compound; symmetry; case; method; remark; formation energy [eV/atom]
GaAl2N3; P3m1, #156; P3m1-type order, 33% pairs of dissimilar atoms; MACE-MPA-0+D3(BJ) (machine-learned potential); -; -1.24
CrPO2S2; Cmmm; -; GGA-PBE; -; -0.78
PbMgSSe; R3m, #160; -; SevenNet-l3i5 (machine-learned potential); -; -0.89
LaH2F; P6/mmm, #191; -; r²SCAN; -; -1.80
AuAlF4; Cmmm, #65; -; PBE+D3(BJ); -; -2.30
MoSiC2; P-4m2; -; LAK; doubtful: it includes the strain energy of another functional's geometry; 0.44
Hg2ZnTe3; C2; -; GGA-PBEsol; -; -0.16
KInBr2; P-3m1; -; PET-MAD-S 1.6 (machine-learned potential); -; -1.43
MgIn2SnO6; P-6m2, #187; -; MACE-MPA-0 (machine-learned potential); -; -1.81
HfTi2N3; I4/mmm; -; GGA-PBE; -; -1.72
Fe4Co4CN; P4/mmm, #123; -; GGA-PBEsol; -; 0.02
L10 NiFe; -; P4/mmm starting geometry; GGA-PBEsol; -; -0.05
TiSnSe4; P-3m1, #164; -; PBE+rVV10L; doubtful: it includes the strain energy of another functional's geometry; -0.69
ordered W0.75Mo0.25Se2; Pm, #6; -; PET-OMat-S (machine-learned potential); doubtful: it includes the strain energy of another functional's geometry; -0.45
ordered MoS0.25Se0.25Te1.5; P3m1, #156; -; rSCAN; doubtful: it includes the strain energy of another functional's geometry; -0.42
ZrMoN2; P-3m1, #164; -; GGA-PBE; -; -0.90
TaNb2C3; P2/m; -; r²SCAN; -; -0.71
CsVSe2O8; P321, #150; -; PBE+U; -; -1.62
NiAs-type chromium(II) telluride; -; -; revTPSS; doubtful: it includes the strain energy of another functional's geometry; -0.04
In2AlSb3; P-3m1, #164; -; PET-OMat-S (machine-learned potential); -; 0.05
ordered Cd0.125Hg0.125Zn0.75S; P3m1, #156; -; DFT-LDA; doubtful: it includes the strain energy of another functional's geometry; -0.75
ordered Hf0.5Zr0.25Ti0.25S2; I-42m, #121; -; GGA-PBE; -; -1.31
ordered Hf0.5Ti1.5VN3; Pmm2, #25; -; GGA-PBEsol; -; -1.68
CsDyMnSe3; Cmcm, #63; -; GGA-PBE; -; -1.59